DFT results

| formula | symmetry | case | method | distance between Cu and its nearest neighbor N in the -1 charge state [angstrom] | displacement of Cu from the lattice site in charge state -1 [angstrom] | distance between Cu and its nearest neighbor N in the -2 charge state [angstrom] | displacement of Cu from the lattice site in charge state -2 [angstrom] | distance between Cu and its nearest neighbor N in the -3 charge state [angstrom] | displacement of Cu from the lattice site in charge state -3 [angstrom] |
|---|---|---|---|---|---|---|---|---|---|
| Si2CN4 | Aea2 | copper dopant on a silicon site | DFT (r2SCAN) | 1.89 | 0.25 | 1.92 | 0.27 | 1.91 | 0.28 |